First-principles data

Crystal, Symmetry, Method, Result
Y2ScRh4Ge3, P-4m2, r2SCAN, "number of electrons in occupied 4s states per Ge atom 1.4; germanium 4s band centre (filled states only, Fermi level at zero) -9.40 eV; number of electrons in occupied 4p states per Ge atom 2.9; germanium 4p band centre (filled states only, Fermi level at zero) -3.53 eV"
As2In2O7Sr, No. 155, r2SCAN, number of electrons in occupied 5s states per In atom 0.6; normalized first moment of the occupied In 5s projected density of states about the VBM -5.26 eV; number of electrons in occupied 5p states per In atom 0.8; normalized first moment of the occupied In 5p projected density of states about the VBM -3.14 eV; number of electrons in occupied 4s states per As atom 1.3; normalized first moment of the occupied As 4s projected density of states about the VBM -6.75 eV
Ta2Mo, Cmcm, r2SCAN, "number of electrons in occupied 5d states per Ta atom 3.9; tantalum 5d band centre (filled states only, Fermi level at zero) -1.96 eV; number of electrons in occupied 4d states per Mo atom 5.4; molybdenum 4d band centre (filled states only, Fermi level at zero) -1.96 eV"
NbNiIrAl, I-4m2, r2SCAN, "number of electrons in occupied 4d states per Nb atom 4.3; niobium 4d band centre (filled states only, Fermi level at zero) -3.42 eV; number of electrons in occupied 3d states per Ni atom 8.8; nickel 3d band centre (filled states only, Fermi level at zero) -2.48 eV; number of electrons in occupied 5d states per Ir atom 8.0; iridium 5d band centre (filled states only, Fermi level at zero) -3.79 eV"
Sr2Pd3InGa4, P-4m2, r2SCAN, "number of electrons in occupied 4s states per Ga atom 1.3; gallium 4s band centre (filled states only, Fermi level at zero) -6.31 eV; number of electrons in occupied 4p states per Ga atom 2.3; gallium 4p band centre (filled states only, Fermi level at zero) -2.61 eV"
Ba2Rh4Si5, Cmcm, r2SCAN, "number of electrons in occupied 5p states per Ba atom 5.9; barium 5p band centre (filled states only, Fermi level at zero) -13.34 eV; number of electrons in occupied 4d states per Rh atom 8.4; rhodium 4d band centre (filled states only, Fermi level at zero) -3.29 eV; number of electrons in occupied 3p states per Si atom 2.9; silicon 3p band centre (filled states only, Fermi level at zero) -3.35 eV"
Ca3Ru2Ge4, C2/m, r2SCAN, "number of electrons in occupied 4d states per Ru atom 7.6; ruthenium 4d band centre (filled states only, Fermi level at zero) -2.28 eV; number of electrons in occupied 4s states per Ge atom 1.5; germanium 4s band centre (filled states only, Fermi level at zero) -8.71 eV; number of electrons in occupied 4p states per Ge atom 3.1; germanium 4p band centre (filled states only, Fermi level at zero) -2.83 eV"
Cl6Cs3Pd, No. 14, r²SCAN+rVV10, number of electrons in occupied 5p states per Cs atom 6.0; normalized first moment of the occupied Cs 5p projected density of states about the VBM -7.33 eV; number of electrons in occupied 4d states per Pd atom 8.4; normalized first moment of the occupied Pd 4d projected density of states about the VBM -3.29 eV; number of electrons in occupied 3p states per Cl atom 5.6; normalized first moment of the occupied Cl 3p projected density of states about the VBM -2.30 eV
Ca6Au3Ge5, Cm, r2SCAN, "number of electrons in occupied 5d states per Au atom 9.7; gold 5d band centre (filled states only, Fermi level at zero) -4.75 eV; number of electrons in occupied 4s states per Ge atom 1.6; germanium 4s band centre (filled states only, Fermi level at zero) -8.37 eV; number of electrons in occupied 4p states per Ge atom 3.7; germanium 4p band centre (filled states only, Fermi level at zero) -2.30 eV"
Al8Co2Yb, No. 55, r2SCAN, "number of electrons in occupied 5d states per Yb atom 2.2; ytterbium 5d band centre (filled states only, Fermi level at zero) -3.45 eV; number of electrons in occupied 4f states per Yb atom 13.7; ytterbium 4f band centre (filled states only, Fermi level at zero) -0.48 eV; number of electrons in occupied 3d states per Co atom 8.1; cobalt 3d band centre (filled states only, Fermi level at zero) -2.09 eV"
C24H26N2O14Zn2, P-1, r²SCAN+rVV10, number of electrons in occupied 2p states per C atom 2.5; normalized first moment of the occupied C 2p projected density of states about the VBM -5.75 eV; number of electrons in occupied 2p states per O atom 4.8; normalized first moment of the occupied O 2p projected density of states about the VBM -4.55 eV
Ca3Ag2Ga4, C2/m, r2SCAN, "number of electrons in occupied 4d states per Ag atom 9.8; silver 4d band centre (filled states only, Fermi level at zero) -5.07 eV; number of electrons in occupied 4s states per Ga atom 1.3; gallium 4s band centre (filled states only, Fermi level at zero) -6.16 eV; number of electrons in occupied 4p states per Ga atom 2.7; gallium 4p band centre (filled states only, Fermi level at zero) -2.11 eV"
Hg3I3Sb, No. 6, r²SCAN+rVV10, number of electrons in occupied 5p states per I atom 5.5; normalized first moment of the occupied I 5p projected density of states about the VBM -1.95 eV
Pd20Si6U3, No. 225, r2SCAN, "number of electrons in occupied 6d states per U atom 2.4; uranium 6d band centre (filled states only, Fermi level at zero) -3.35 eV; number of electrons in occupied 5f states per U atom 2.9; uranium 5f band centre (filled states only, Fermi level at zero) -0.73 eV; number of electrons in occupied 4d states per Pd atom 9.3; palladium 4d band centre (filled states only, Fermi level at zero) -3.51 eV"
Cl2Cu2FrI, No. 11, r²SCAN+rVV10, number of electrons in occupied 3d states per Cu atom 9.8; normalized first moment of the occupied Cu 3d projected density of states about the VBM -1.24 eV; number of electrons in occupied 5p states per I atom 5.4; normalized first moment of the occupied I 5p projected density of states about the VBM -3.49 eV; number of electrons in occupied 3p states per Cl atom 5.7; normalized first moment of the occupied Cl 3p projected density of states about the VBM -3.64 eV
AgCa2Zn7, No. 115, r2SCAN, "number of electrons in occupied 4d states per Ag atom 9.9; silver 4d band centre (filled states only, Fermi level at zero) -5.20 eV; number of electrons in occupied 3d states per Zn atom 10; zinc 3d band centre (filled states only, Fermi level at zero) -7.48 eV"
As4HfNi2Pd2Zr2, No. 6, r2SCAN, "number of electrons in occupied 4d states per Pd atom 9.2; palladium 4d band centre (filled states only, Fermi level at zero) -3.71 eV; number of electrons in occupied 4s states per As atom 1.5; arsenic 4s band centre (filled states only, Fermi level at zero) -12.21 eV; number of electrons in occupied 4p states per As atom 3.8; arsenic 4p band centre (filled states only, Fermi level at zero) -4.32 eV"
NaNbO3, Pm-3m, r2SCAN, number of electrons in occupied 4d states per Nb atom 2.5; normalized first moment of the occupied Nb 4d projected density of states about the VBM -3.88 eV; number of electrons in occupied 2p states per O atom 4.9; normalized first moment of the occupied O 2p projected density of states about the VBM -2.37 eV
GeNi8Rh2, No. 12, r2SCAN, "number of electrons in occupied 4p states per Ge atom 3.2; germanium 4p band centre (filled states only, Fermi level at zero) -4.98 eV"
C24H22ClNO3, P1, r²SCAN+rVV10, number of electrons in occupied 2p states per N atom 3.9; normalized first moment of the occupied N 2p projected density of states about the VBM -4.20 eV; number of electrons in occupied 3p states per Cl atom 5.1; normalized first moment of the occupied Cl 3p projected density of states about the VBM -3.30 eV
LaPd12Y3, No. 123, r2SCAN, "number of electrons in occupied 4d states per Pd atom 9.3; palladium 4d band centre (filled states only, Fermi level at zero) -2.59 eV"
Bi3Pd12Zn, No. 123, r2SCAN, "number of electrons in occupied 6p states per Bi atom 2.9; bismuth 6p band centre (filled states only, Fermi level at zero) -4.78 eV"
TlMnCl3 (thallium manganese trichloride), No. 62, r²SCAN+U+rVV10, number of electrons in occupied 6s states per Tl atom 1.9; normalized first moment of the occupied Tl 6s projected density of states about the VBM -3.17 eV; number of electrons in occupied 6p states per Tl atom 0.8; number of electrons in occupied 3d states per Mn atom 5.2; normalized first moment of the occupied Mn 3d projected density of states about the VBM -2.92 eV; number of electrons in occupied 3p states per Cl atom 5.6
Al3Ti2V, No. 65, r2SCAN, "number of electrons in occupied 3d states per Ti atom 3.0; titanium 3d band centre (filled states only, Fermi level at zero) -1.51 eV; number of electrons in occupied 3d states per V atom 3.9; vanadium 3d band centre (filled states only, Fermi level at zero) -1.62 eV; number of electrons in occupied 3p states per Al atom 2.4; aluminum 3p band centre (filled states only, Fermi level at zero) -3.22 eV"
Y3CmS6, P21/m, r2SCAN, number of electrons in occupied 4d states per Y atom 1.7; Cm 6d electron count per atom (filled states) 1.8; Cm 5f electron count per atom (filled states) 7.1; occupied Cm 5f band center relative to the VBM -2.72 eV; number of electrons in occupied 3p states per S atom 4.7; normalized first moment of the occupied S 3p projected density of states about the VBM -2.17 eV
Dy2HoO6Rb3, No. 12, r2SCAN, number of electrons in occupied 2p states per O atom 5.1; normalized first moment of the occupied O 2p projected density of states about the VBM -1.06 eV
VRhAu, Cmcm, r2SCAN, "number of electrons in occupied 3d states per V atom 3.9; vanadium 3d band centre (filled states only, Fermi level at zero) -2.07 eV; number of electrons in occupied 4d states per Rh atom 8.3; rhodium 4d band centre (filled states only, Fermi level at zero) -2.99 eV; number of electrons in occupied 5d states per Au atom 9.7; gold 5d band centre (filled states only, Fermi level at zero) -4.55 eV"
In3Y2Zn, No. 69, r2SCAN, "number of electrons in occupied 5p states per In atom 2.4; indium 5p band centre (filled states only, Fermi level at zero) -2.75 eV"
Al4Co2NiPd, No. 166, r2SCAN, "number of electrons in occupied 3p states per Al atom 2.4; aluminum 3p band centre (filled states only, Fermi level at zero) -4.44 eV"
BaSrSn2Bi, Imm2, r²SCAN+rVV10, "number of electrons in occupied 5p states per Ba atom 6.0; barium 5p band centre (filled states only, Fermi level at zero) -13.92 eV; number of electrons in occupied 5s states per Sn atom 1.6; tin 5s band centre (filled states only, Fermi level at zero) -7.35 eV; number of electrons in occupied 5p states per Sn atom 3.2; tin 5p band centre (filled states only, Fermi level at zero) -2.31 eV"
P2S6Te, No. 146, r²SCAN+rVV10, number of electrons in occupied 3p states per P atom 2.9; number of electrons in occupied 5s states per Te atom 2.0; normalized first moment of the occupied Te 5s projected density of states about the VBM -11.37 eV; number of electrons in occupied 5p states per Te atom 3.0; number of electrons in occupied 3p states per S atom 4.5; normalized first moment of the occupied S 3p projected density of states about the VBM -2.77 eV
alpha-lead tetragermanate, -, r2SCAN, number of electrons in occupied 6s states per Pb atom 1.9; normalized first moment of the occupied Pb 6s projected density of states about the VBM -5.04 eV; number of electrons in occupied 6p states per Pb atom 0.7; normalized first moment of the occupied Pb 6p projected density of states about the VBM -2.57 eV; number of electrons in occupied 4s states per Ge atom 0.6; normalized first moment of the occupied Ge 4s projected density of states about the VBM -7.20 eV